First-principles data

At the PET-OMat-S (machine-learned potential) level, monoclinic NiPd2PtGe4 [Pm] shows a modulus of rigidity (Hill average) of 44.51 GPa and a Young's modulus (Voigt–Reuss–Hill average) of 119.4 GPa.
According to SevenNet-l3i5 (machine-learned potential), MoW2O9 [Cmmm] has a modulus of rigidity (Hill average) of 98.03 GPa, a Young's modulus (Voigt–Reuss–Hill average) of 243.4 GPa and a largest normal-mode wavenumber at the simulation cell's Brillouin-zone center of 974.9 cm^-1.
At the PBEsol level, Mg4ZnO5 [C2/m] shows a modulus of rigidity (Hill average) of 110.7 GPa, a Young's modulus (Voigt–Reuss–Hill average) of 270.7 GPa and a direction-averaged hole mass m_h (harmonic mean) of 1.211 mₑ.
According to SevenNet-l3i5 (machine-learned potential), orthorhombic Ti4PbSnBa2O12 [Amm2] has a modulus of rigidity (Hill average) of 36.57 GPa, a Young's modulus (Voigt–Reuss–Hill average) of 92.08 GPa, a largest normal-mode wavenumber at the simulation cell's Brillouin-zone center of 794.1 cm^-1, a BaPbTi2O6–BaSnTi2O6 mixing energy (I4mm endmembers as reference) of -2.972 meV/atom, a Poisson's ratio (Voigt–Reuss–Hill average) of 0.259 and a v_L (polycrystal) of 4.511 km/s.
According to EAM (force field), L12 Au3Ag has a modulus of rigidity (Hill average) of 32.22 GPa, a Young's modulus (Voigt–Reuss–Hill average) of 90.43 GPa and a mixing energy relative to Ag and Au in the Fm-3m structure of -3.975 meV/atom.
In the lab, MnRbF3 (Pm-3m) shows a shear modulus of 34.1 GPa, a C11 of 117 GPa (single crystal, 298 K, adiabatic), a C12 of 42.1 GPa (single crystal, 298 K, adiabatic) and a C44 of 32 GPa (298 K, Brillouin light scattering). At the PBE level, perovskite MnRbF3 [Pm-3m] (remark: not the ground state) shows a modulus of rigidity (Hill average) of 27.69 GPa, a Young's modulus (Voigt–Reuss–Hill average) of 72.15 GPa, a C11 of 99.91 GPa, a C12 of 41.50 GPa, a C44 of 26.72 GPa and a max. atomic spin moment m_s of 4.227 μ_B.
At the PBEsol level, rhombohedral In4NP2As [R3m] shows a modulus of rigidity (Hill average) of 29.59 GPa, a Young's modulus (Voigt–Reuss–Hill average) of 77.93 GPa, a C11 of 112.9 GPa, a C12 of 47.93 GPa, a C13 of 44.85 GPa and a C33 of 138.7 GPa.
At the MACE-MPA-0 (machine-learned potential) level, tetragonal GaAlAg2Te4 [I-4] shows a modulus of rigidity (Hill average) of 14.63 GPa, a Young's modulus (Voigt–Reuss–Hill average) of 38.93 GPa and a largest normal-mode wavenumber at the simulation cell's Brillouin-zone center of 273.3 cm^-1.